Simulation summary

Formula  Symmetry  Case  Functional  Remark  Result
hydroxylated wurtzite ZnO(10-10) with 3.0 terminal OH, 3.0 bridging OH and 3.0 H2O per nm²  -  Mo atom (in F6Mo; bonded to 6 F, and to O of the surface) of reacted MoF6 (turned into F6MoO (with O from the slab, on Zn)), adsorbate coverage of 0.75 per nm²  r²SCAN on r²SCAN+rVV10 geometries  other products may be lower; less sure, as electrons probably drifted into a level that the hole pulls down  Bader charge on Mo in the core-hole state, including the charge of the hole 2.71 e; screening electrons gained by the adsorbate with the core hole (Bader count, which overstates charge transfer) 0.70
TaN  P-62m, #189  Mo diffusing interstitially  r2SCAN meta-GGA  -  net atomic charge of Mo from Bader analysis, lowest-energy state -0.18 e; magnetic moment of the molybdenum atom in the minimum-energy configuration 0 μB; defect relaxation volume in the ground state 21.4 Å^3; shortest Mo-N distance in the lowest-energy state 2.17 Å; shortest Mo-Ta distance in the lowest-energy state 2.32 Å
pristine Mo(110)  -  surface Mo atom (bonded to 10 Mo, and to O of the adsorbate; 0.2 Å above the adsorbate-free surface's top heavy atom) beside intact adsorbed Hf(MeCp)2Me(OMe), adsorbate coverage of 0.65 per nm²  r²SCAN on r²SCAN+rVV10 geometries  partly dissociated, with a bond stretched by over 18%; at best metastable, as a reacted form is lower  atoms-in-molecules (AIM) charge on Mo in the ground state 0.25 e; Bader charge on Mo in the core-hole state, including the charge of the hole -0.19 e
fluorinated monoclinic HfO2(001), with 7.6 bridging F per nm²  -  Mo atom (in F5Mo; bonded to 5 F, and to O of the surface) of reacted MoF6 (split into F5Mo (on Hf and O) and F (on Hf)), coverage 0.95 per nm²  r²SCAN on r²SCAN+rVV10 geometries  one of several forms of this termination; the surface is metastable, as it has a lower form; other products may be lower; less sure, as electrons probably drifted into a level that the hole pulls down  Bader charge on Mo in the core-hole state, including the charge of the hole 2.81 e; screening electrons gained by the adsorbate with the core hole (Bader count, which overstates charge transfer) 0.66